DFT results

Compound; Symmetry; Method; Tuned fraction of short-range exact exchange [%]; Wannier spread Ω of the orbital used for tuning [Å²]
CuLaS2; P21/c; an optimally tuned hybrid (PBE-based); 27.8; 2.49